Computed values

## hydroxylated monoclinic ZrO2(-111) surface (4.5 bridging OH/nm²), surface Zr atom (bonded to 7 O, and to F of the adsorbate; 0.9 Å below the adsorbate-free surface's top heavy atom) beside reacted XeF2 (split into Xe (with no bond to the surface) and 2 × F (on Zr)), areal coverage of 0.75 per square nanometer
HSE06 ΔSCF on r²SCAN+rVV10 geometries results
remark: its lab check passed, but had no case like this; other products may be lower; less sure for a transition metal in a compound
Zr 3d5/2 binding energy shift relative to the substrate peak: 0.36 eV